Calculated properties

crystal; symmetry; system; theory; enthalpy of formation [eV/atom]; experiment
InSr2; I4/mmm; treated as non-magnetic; r²SCAN; -0.4; -
barium gallate; I-4; -; GGA-PBEsol; -2.2; -
In2AsP3O12; P63; -; PBE0; -2.1; -
HfZrPdH2; I4mm; -; r²SCAN; -0.6; -
HfI2; P21/m; -; r2SCAN+rVV10; -0.8; -
LiNbSiAs; P4/nmm; -; r²SCAN; -0.6; -
cesium ditungstate; P21/c; -; r²SCAN; -2.4; -
rubidium hydrosulfide; P21/m; -; r2SCAN+rVV10; -0.9; RbHS (R-3m): formation enthalpy = -62.4 kcal/mol, or -0.902 eV/atom (298 K)